Calculated properties

r2SCAN predicts that the H interstitial complexed with substitutional Sn on the Hf site (H(i)–Sn(Hf)) in monoclinic hafnium(IV) oxide (net spin 1 μB at charge 0 and 0 μB at charge -1, in a metastable form at charge -1) (remark: one charge is never the lowest (negative U); the host also self-traps holes; such barriers missed their lab check, and real ones can be far lower) has a classical capture barrier from the configuration-coordinate curves (hole capture at charge -1) of 1.29 eV and a Marcus capture barrier (hole capture at charge -1) of 1.22 eV.

r2SCAN gives Zr on Ga's site next to a vacancy of O in β-Ga2O3 in C2/m (on the Ga site with 6 O neighbours at a mean 2.00 Å and the O site with 3 Ga neighbours at a mean 1.87 Å, net spin 1 μB at charge +2 and 0 μB at charge +1, in a metastable form at charge +2) (remark: one charge is never the lowest (negative U); the pair isn't bound at some charges; the host also self-traps holes; from an extrapolated curve; such barriers missed their lab check, and real ones can be far lower) a classical capture barrier from the configuration-coordinate curves (hole capture at charge +1) of 0.05 eV and a Marcus capture barrier (hole capture at charge +1) of 0.06 eV.